DFT results

We ran HSE06@PBE on TaNbO5 [Pmc21] (-1.5% biaxial strain in the (010) plane) and found that its calculated minimum direct band gap is 4.740 eV. When Fe2CoPd [Pmmm] (-1.5% biaxial strain in the (010) plane) is calculated with PBEsol, the net spin moment is 1.91 μB/atom.